Formula	Symmetry	System	Functional	Remark	Result
Ti2HfCN2	P-3m1	on the lattice of Ti2VCN2	PBE	-	c-axis resistivity scaling figure of merit (ρ_0λ) 10.20 10⁻¹⁶ Ω m²
hexagonal VSe	P6_3/mmc	lattice fixed to that of VP	PBE	-	c-axis resistivity scaling figure of merit (ρ_0λ) 7.076 10⁻¹⁶ Ω m²
tetragonal NbTaHfN3	I4mm	-	PBEsol	-	c-axis resistivity scaling figure of merit (ρ_0λ) 13.72 10⁻¹⁶ Ω m²
CoCuGa3	P3m1	on the lattice of CoCuAl3	PBE	-	c-axis resistivity scaling figure of merit (ρ_0λ) 24.91 10⁻¹⁶ Ω m²
rhombohedral Sb	R-3m	at 3 GPa	PBE	doubtful: the k-mesh, or the interpolation on it, may be too coarse	c-axis resistivity scaling figure of merit (ρ_0λ) 98.37 10⁻¹⁶ Ω m²
HfCo2Si2	I4/mmm	-	PBEsol	-	c-axis resistivity scaling figure of merit (ρ_0λ) 8.159 10⁻¹⁶ Ω m²
tetragonal IrRuGeSi	P4mm	-	PBE	-	c-axis resistivity scaling figure of merit (ρ_0λ) 10.05 10⁻¹⁶ Ω m²
tetragonal Ni2LaSi2	I4/mmm	-	PBEsol	-	c-axis resistivity scaling figure of merit (ρ_0λ) 9.476 10⁻¹⁶ Ω m²
trigonal PdZrTe4	P-3m1	-	rev-vdW-DF2	-	c-axis resistivity scaling figure of merit (ρ_0λ) 58.50 10⁻¹⁶ Ω m²
tetragonal ZrHf2C3	I4/mmm	-	PBE	-	c-axis resistivity scaling figure of merit (ρ_0λ) 31.27 10⁻¹⁶ Ω m²
tetragonal Al2Ni2Co	I4/mmm	-	PBE	-	c-axis resistivity scaling figure of merit (ρ_0λ) 13.30 10⁻¹⁶ Ω m²
Cu2AlSe2	I4/mmm	-	PBEsol	-	c-axis resistivity scaling figure of merit (ρ_0λ) 15.60 10⁻¹⁶ Ω m²
AuAg2Sn	P-6m2	-	PBEsol	-	c-axis resistivity scaling figure of merit (ρ_0λ) 12.21 10⁻¹⁶ Ω m²; Poisson's ratio ν_H in the Hill approximation 0.433; polycrystalline longitudinal sound velocity 3.151 km/s; speed of sound (shear waves, polycrystal) 1.079 km/s; elastic Debye temperature θ_D 137.5 K
tetragonal Ag2YP2	I4/mmm	-	PBE	-	c-axis resistivity scaling figure of merit (ρ_0λ) 8.140 10⁻¹⁶ Ω m²
trigonal Al3CuNiPt	P3m1	-	PBEsol	-	c-axis resistivity scaling figure of merit (ρ_0λ) 16.38 10⁻¹⁶ Ω m²
tetragonal CoTa2	I4/mcm	-	PBEsol	-	c-axis resistivity scaling figure of merit (ρ_0λ) 12.35 10⁻¹⁶ Ω m²